Calculated properties

Sr3CoIrO6 (strontium cobalt iridium oxide) (R-3c), (01-12) facet, a half-occupied layer of SrCo termination above O by r²SCAN -> tensile surface stress averaged over directions 0.2 N/m